Within PBEsol, C diffusion along the Σ5 (210)[001] symmetric tilt grain boundary in fcc Ag (remark: the same calculation in r2SCAN missed its lab check) is found to have a ΔE_seg (reference: most stable solute site in bulk Ag, negative = segregation favored) of -0.44 eV.